crystal & space group & system & functional & remark & average electron velocity over the first 50 nm at 100 kV/cm and 600 K [10⁷ cm/s] & longitudinal electron mobility (∥ E, Monte Carlo, 600 K) [cm²/(V s)] \\
\hline
ordered In0.75Al0.25P & P-43m & bands: hse06, direction: fastest, kelvin: 600, field: 100, length: 50, alpha: 0.38 & ensemble Monte Carlo (on r²SCAN's valleys corrected by HSE06, with an input set by hand) & with an input chosen by hand & 2.65 & 910 \\